Computed values

Within PBEsol ΔSCF on r2SCAN+rVV10 geometries, an N atom (bonded to 2 C and Sn, and to Hf of the surface; one of 2 alike) of intact adsorbed Sn(NMe2)4 on bare monoclinic HfO2(-111) (coverage 0.76 per nm²) (remark: its lab check passed, but had no case like this) is found to have a N 1s BE (vs. E_vac of the adsorbate-free surface, one-point calibration to experiment) of 403.34 eV. The Al-S complex formed by replacing two Ru atoms with one Al and one S in ruthenium metal (Ru) (space group P6_3/mmc, #194) (96-site cell, d_pair = 3.63 Å, site-to-site distance 3.79 Å, 2 host neighbors in common) was studied in DFT (r2SCAN), where its shortest S-Ru interatomic distance equals 2.35 angstrom and its distance of the sulfur atom from its nominal lattice position equals 0.52 angstrom. A lithium substitutional on gallium paired with an iron substitutional on gallium in wurtzite gallium(III) nitride (charge -2, spin 5/2, about Cs symmetry, nucleus: Ga with 4 N at 1.93 to 1.96 Å, 3.18 Å from the atom with the most spin, mean of 2 alike) was studied in DD-PBE0 on HSE06 geometries, where its ⁶⁹Ga quadrupolar coupling constant CQ equals -6.42 MHz and its spin density integrated over the atom's Voronoi cell equals 0.009 electrons. An O atom (bonded to 1 In, 1 Ga and 2 Zn; 3.22 Å from the defect) at interstitial H (charge +1; as a hydroxyl; nearest metals Zn at 2.4 Å, Zn at 2.5 Å, Zn at 2.5 Å, In at 2.6 Å and In at 3.0 Å) in amorphous In-Ga-Zn-O (In:Ga:Zn = 2:1:2) was studied in LAK on r2SCAN geometries (remark: such values missed their lab check; a learned potential made the glass; includes a lasting rearrangement of the glass), where its C_Q(¹⁷O) equals 1.63 MHz. Within PBEsol on rescaled r2SCAN geometries, a free-standing 0.37 nm thick (10-10) film of TaSi2 (space group P6222) (5 atomic layers, both faces Si-terminated and cut 0.66 Å above the next Si layer, 300 K, current along [1-210]) (remark: not checked against measurements) is found to have a width-normalised ballistic conductance for a chemical potential shift of -0.2 eV of 3.19 G₀/nm, a width-normalised ballistic conductance for a chemical potential shift of -0.1 eV of 2.88 G₀/nm, a width-normalised ballistic conductance for a chemical potential shift of +0.1 eV of 2.96 G₀/nm and a width-normalised ballistic conductance for a chemical potential shift of +0.2 eV of 2.60 G₀/nm. near-interface Si dangling bond (N3 backbonds) + NH2, Si3N4 on polar GaN (amorphous Si3N4 on GaN(000-1) (N face), interface no. 2, 1.0 Å from the interface into the Si3N4) was studied in hybrid DFT (HSE06) (remark: one site in one model; this method missed its lab check), where its isotropic 14N hyperfine parameter at the most spin-polarized atom in charge state +1 equals 34.9 MHz. A tantalum substitutional on tungsten paired with an oxygen substitutional on selenium in 2H-tungsten diselenide (2H polytype, at the measured lattice, charge -1, Cs symmetry, local vibrational mode: the 4th highest of 4, mostly of atoms other than the defect's O, in a phonon gap) was studied in DFT (r2SCAN) (remark: its lab check passed, but had no case like this), where its wave number within the harmonic approximation equals 159 cm⁻¹. A neutral N atom on Si's site in H-covered Si(001)-2×1, strained by −3.0% in its plane (2.22 nm² cell) was studied in HSE06-D3(BJ)//r2SCAN+rVV10 (remark: its k-points omit Γ, so the gap may be too wide), where its calculated gap of the thin slab with its surface states (with N in the top atomic layer, without that site's H) equals 1.55 eV, its highest occupied level of the slab (with N in the top atomic layer, without that site's H, relative to vacuum) equals -5.13 eV and its lowest unoccupied level of the slab (with N in the top atomic layer, without that site's H, relative to vacuum) equals -3.58 eV. Within r2SCAN + Kubo-Greenwood on PBEsol geometries, As randomly substituted for Ir in iridium (Ir) (space group Fm-3m, #225) (2.9 defects per 100 lattice sites, static lattice, directionally averaged) (remark: spin-orbit coupling, which is left out, would probably raise it) is found to have an electrical resistivity in the T → 0 limit of 14.4 micro-ohm cm and a concentration-normalised residual resistivity of the defects of 5.0 μΩ cm per % of sites. sulfur on Ir sites in the IrAl(110) / Ta-terminated WC-type TaN(0001) coincidence interface (area per solute 1.14 nm², supercell with 9:16 surface cells, rotation angle 5.9°, in-plane strains in TaN of -0.4% and -4.2%) was studied in DFT (r2SCAN) (remark: this method missed its lab check; an idealized interface, with no sites tried inside the TaN; the host has moments that may be an artifact; the conductor would break within itself first), where its change in ideal work of separation per segregant atom, Rice-Wang thermodynamic model, segregant on the IrAl fracture surface (negative if embrittling) equals -1.67 eV and its change in Griffith work of interfacial separation due to the solute, per unit area, solute on the IrAl free surface after cleavage equals -0.23 J/m^2. The reaction OH* + H2O2 → OOH* + H2O (surface group's replacement) on α-Al2O3(0001) bearing 15.3 bridging OH per nm² (hydroxylated) (simulation cell of area 1.37 nm²) was studied in transition-state theory on r2SCAN+rVV10 (remark: not checked against measurements; a lower path may exist; the product isn't quite the equation's; the products lie above the transition state), where its log10(k/s⁻¹) from the adsorbed state at 100 °C equals -24.9, its log10(k/s⁻¹) from the adsorbed state at 200 °C equals -16.8, its log10(k/s⁻¹) from the adsorbed state at 300 °C equals -11.5 and its log10(k/s⁻¹) from the adsorbed state at 400 °C equals -7.8. Within PBEsol ΔSCF on r2SCAN+rVV10 geometries, a Cl atom (in ClH2NOV; bonded to V) of the adsorbed product of the step O-VOCl2* + NH3 → O-VOCl(NH2)* + HCl (earlier: VOCl3 binds at O-H and loses Cl as HCl) on α-cristobalite SiO2(101) with 4.9 single silanols per nm² (coverage 0.61 per nm²) (remark: its lab check passed, but had no case like this; the product may have lower forms) is found to have a Cl 2p3/2 BE (vs. E_vac of the adsorbate-free surface, one-point calibration to experiment) of 204.93 eV.